First-principles data

With HSE06 hybrid DFT, we obtain for O vacancy in the vicinity of the a-InGaZnO4/a-SiO2 interface (model no. 2) (1.8 Å into the amorphous SiO2 from interface 1, total charge 0, reaction: among the atoms of Si-Si + H2S, a step that breaks In-O, In-O, In-O, Zn-O, O-H and Si-S and forms In-O, In-O, In-O, In-S, Zn-S, Zn-O and Si-H) (remark: one path at one site in one model; may include a change elsewhere in the stack; only one step of a longer route, starting from an intermediate; not checked against measurements) a final-state energy relative to the isolated neutral site and gas-phase H2S of -3.01 eV.